Task: estimate the optB88-vdW result for a Bi_Te center (site 6 of 7) in W₂Mo₂STe₇ [P1] (1 in 14) (remark: doubtful: the moment doesn't fit the electron count, so bands are partly filled on this k-mesh).
Answer: total spin moment per cell 0.605 Bohr magnetons and maximum site-projected spin moment 0.122 Bohr magnetons

Task: estimate the HSE06 hybrid DFT result for a Ga_Cd center in Fr₂CdSe₂ [Ibam] (1 in 6) (remark: doubtful).
Answer: total spin moment per cell 0.500 Bohr magnetons and maximum site-projected spin moment 0.141 Bohr magnetons

Q: What does r2SCAN meta-GGA give for a Bi_Ni center in HNiOF [R3m] (1 in 7)?
A: The total spin moment per cell is 11 Bohr magnetons and the maximum site-projected spin moment is 1.621 Bohr magnetons.

Task: estimate the DFT (PBEsol) result for a neutral V_Zn center (site 2 of 3) in 6H-zinc monosulfide [P6₃mc] (36-atom cell) (remark: doubtful).
Answer: total spin moment per cell 0.127 Bohr magnetons and maximum site-projected spin moment 0.022 Bohr magnetons

Task: estimate the DFT (PBEsol) result for an Au_Mg center in MgTiF₆ (magnesium fluorotitanate) [R3̄] (1 in 4).
Answer: total spin moment per cell 1 Bohr magnetons and maximum site-projected spin moment 0.636 Bohr magnetons

Q: What does r²SCAN+rVV10 give for a Mn_Cu center in 2H-YCuO₂ (1 in 8)?
A: The total spin moment per cell is 4 Bohr magnetons and the maximum site-projected spin moment is 3.547 Bohr magnetons.

Task: estimate the r²SCAN+rVV10 result for a neutral V_Br center in YInSnBr₆ [P312] (27-atom cell).
Answer: total spin moment per cell 1 Bohr magnetons and maximum site-projected spin moment 0.331 Bohr magnetons

Q: What does N12 give for a neutral V_Rb center in Rb₂CdCl₂Br₂ [I4/mmm] (35-atom cell)?
A: The total spin moment per cell is 0.999 Bohr magnetons and the maximum site-projected spin moment is 0.123 Bohr magnetons.